Calculations on Ru(10-11) with adsorbed RuO2 with rev-vdW-DF2 yield a shortest ruthenium-ruthenium bond from adsorbate to surface of 2.46 Å, a minimum adsorbate–surface O–Ru distance of 2.02 Å and a d_max(Ru-O) within the adsorbate of 2.00 Å.